First-principles data

- β-Si$_{3}$N$_{4}$(0001) covered with NH$_{2}$ (6.0 nm⁻²) and NH (6.0 nm⁻²), band of the Hf-O stretch of O bonded to C and Hf (mixed with the torsion of NH2 bonded to Si; one mode per cell) at the reacting site after the step N-H* + Hf(MeCp)2Me(OMe) → N-Hf(MeCp)2(OMe)* + CH4, cell area 1.5 nm²: rev-vdW-DF2 (remark: not checked against measurements; the product may have lower forms; less sure, as it couples to atoms that were held) infrared intensity I$_{⊥}$ (per cell, field perpendicular to the surface plane) 0.6 km/mol
- amorphous SiO$_{2}$ after drying (1.4 free OH/nm², with strained, exposed Si), band of the rock of CH3 bonded to Si (mixed with the antisymmetric Si-C stretch of CH3 bonded to Si; the 2nd highest in wavenumber of 3 such; 2 modes per cell) at the reacting site after the step O-H* + SiMe3(NMe2) → O-SiMe3* + HNMe2, cell area 1.5 nm²: rev-vdW-DF2 (remark: not checked against measurements; one small patch, and a learned potential made the glass; the product may have lower forms) infrared intensity I$_{⊥}$ (per cell, field perpendicular to the surface plane) 14 km/mol